Ag1 Co2 Nb1 (Fm-3m) by rMS-RPBEl -> reflectivity at 589 nm 55.01 %, refractive index at a wavelength of 589 nm 3.770, optical constant k at λ = 589 nm 3.281, refractive index at a wavelength of 193 nm 1.087, optical constant k at λ = 193 nm 1.777
Al1 Ni3 Sn2 (P4/mmm), P = 2.5 GPa by r2SCAN-L -> reflectivity at 589 nm 54.30 %, refractive index at a wavelength of 589 nm 2.603, optical constant k at λ = 589 nm 3.131, refractive index at a wavelength of 193 nm 1.191, optical constant k at λ = 193 nm 2.646
Pt1 V1 (Pm-3m) by r2SCAN+rVV10 -> reflectivity at 589 nm 65.78 %, optical constant k at λ = 589 nm 3.470, refractive index at a wavelength of 193 nm 1.414, optical constant k at λ = 193 nm 2.285
Hf3 In2 (R-3m), P = 0.5 GPa by GGA-PBEsol -> reflectivity at 589 nm 51.03 %, refractive index at a wavelength of 589 nm 3.481, optical constant k at λ = 589 nm 2.890, refractive index at a wavelength of 193 nm 1.311, optical constant k at λ = 193 nm 2.252